Simulation summary

According to PBEsol, MgO: MgO with 2 B and 1 H added, and 2 Mg removed, in charge state +1, structure 5de605 has an energy change from the start of 0.78 eV.
At the DFT (PBE) level, Sr2Pt2Al (Immm) shows a density of 8.10 g cm⁻³, an energy relative to competing phases of 23 meV atom⁻¹, a crystal binding energy relative to isolated atoms of 4.41 eV per atom and an electronic DOS g(EF) of 0.43 per eV per atom.
At the r2SCAN+rVV10 level, Cu3I2Cl (P2_1/c, monoclinic) shows a ΔEf of -0.28 eV per atom.
At the DFT (r2SCAN) level, a (0001) slab of calcium magnesium silicide (CaMgSi) (P6_3/mmc, hexagonal) (remark: perhaps lowered by a distortion) shows an E_surf of 0.78 J m⁻².